First-principles data

Task: estimate the HISS result for the (010) surface of Ag5In2Sn2 (space group P-1) (20.3 Å film).
Answer: electron work function 4.10 eV

Task: estimate the N12-SX result for the (110) facet of NaCl-type radium oxide (thickness t = 16.0 Å).
Answer: calculated minimum vertical band gap 2.176 eV

Task: estimate the HSEsol result for a thin (110)-oriented layer of LaCN$_2$F (roughly 13 angstroms thick, using the ordered phase's crystallographic axes).
Answer: ionisation energy 6.06 eV

Task: estimate the r2SCAN+SOC result for a scandium-on-zirconium substitution (site 2 of 3) in Zr$_2$S$_3$ (space group R$\bar{3}$) (site fraction 1/16).
Answer: near-Fermi-level density of states (DOS, window half-width ≈ 0.4 eV) 0.405 states/eV per atom

Q: What does vdW-DF2 give for the (010) surface of Ag2HgSiSe3Te (space group Cm) (4.2 Å film)?
A: The ionisation energy is 5.41 eV.

Task: estimate the PBEsol result for a neutral titanium-on-niobium antisite defect in HfTi$_2$NbN$_4$ (space group P4mm) (32-atom cell, chemical potentials of the pure elements).
Answer: ΔE$_f$ -1.45 eV

Task: estimate the HSE06 result for a zinc-on-mercury substitution (site 1 of 2) in LiHg$_2$AlSe$_4$ (space group I$\bar{4}$) (site fraction 1/10).
Answer: substitution energy E$_{sub}$ -1.09 eV

Task: estimate the HSE06 result for a lead-on-tantalum substitution in Ta$_2$Co (space group I4/mcm) (6.25% Pb-doped).
Answer: near-Fermi-level density of states (DOS, window half-width ≈ 0.4 eV) 0.642 states/eV per atom

Task: estimate the DD-r2SCANH result for neutral interstitial oxygen in CdGa$_4$O$_7$ (space group C2/c) (calculated in a cell of 24 atoms).
Answer: calculated widest band gap in the vicinity of the Fermi level 5.225 eV and calculated energy separation between the highest filled and lowest empty states 5.225 eV

Q: What does optB86b-vdW+SOC give for the (001) facet of CmAs (space group Fm$\bar{3}$m) (thickness t = 8.7 Å)?
A: The calculated band gap is 0.00 eV.

Q: What does PBEsol give for the (100) facet of SrCu$_2$SiS$_4$ (space group I$\bar{4}$2m) (thickness t = 15.3 Å)?
A: The E$_{surf}$ is 0.42 J m-2.

Task: estimate the HSEsol result for InAl$_3$P$_3$Sb (space group R3m).
Answer: calculated minimum vertical band gap 1.289 eV

Q: What does r2SCAN+D3(BJ) give for a neutral scandium vacancy in MgScZn$_3$ (space group P2$_1$/m) (calculated in a cell of 40 atoms)?
A: The near-Fermi-level density of states (DOS, window half-width ≈ 0.4 eV) is 0.466 states/eV per atom.

Task: estimate the HSEsol result for the (110) surface of VW3Cr4 (space group P4/mmm) (6.3 Å film) (remark: doubtful: it includes the strain energy of another functional's geometry).
Answer: E$_{surf}$ 4.08 J m-2

Q: What does HISS give for the (10$\bar{1}$0) facet of Ti$_6$PtTe$_2$ (space group P$\bar{6}$2m) (thickness t = 18.7 Å)?
A: The electron work function is 3.90 eV.

Task: estimate the optPBE-vdW result for cobalt monoboride (space group Pnma).
Answer: near-Fermi-level density of states (DOS, window half-width ≈ 0.4 eV) 0.463 states/eV per atom